First-principles data

With r2SCAN+U, we obtain for O3W2 [R-3c] a formation energy of -1.55 eV/atom.

Calculations on Se2Ta [P-62c] with r2SCAN+rVV10 yield a formation energy of -0.92 eV/atom.

With r2SCAN+rVV10, we obtain for In3K2RbRh9Sn8 [P-6m2] a formation energy of -0.41 eV/atom.

Calculations on rock-salt LaN with r2SCAN yield a formation energy of -1.52 eV/atom. Measurements on it find a formation enthalpy of -72 kcal/mol, or -1.56 eV/atom (298 K).

Calculations on Hf3N4 [P2/c] with r2SCAN yield a formation energy of -1.79 eV/atom.

Calculations on Ca17CuFMo6O35 [P1] with r2SCAN yield a formation energy of -2.88 eV/atom.

Calculations on Pt2ScZn [Fm-3m] with r2SCAN yield a formation energy of -0.99 eV/atom.

With HSEsol, we obtain for Pt35S36Sn [Pmm2] a formation energy of -0.63 eV/atom.

Calculations on CeSmN2 [I41/amd] with r2SCAN yield a formation energy of -1.73 eV/atom.

With r2SCANh, we obtain for ordered In0.5Ga0.5As [I-42d] a formation energy of -0.44 eV/atom.

With r2SCAN, we obtain for FeSiW [F-43m] a formation energy of -0.16 eV/atom.

With r2SCAN+rVV10, we obtain for Al2Se4Yb [Cccm] a formation energy of -1.36 eV/atom.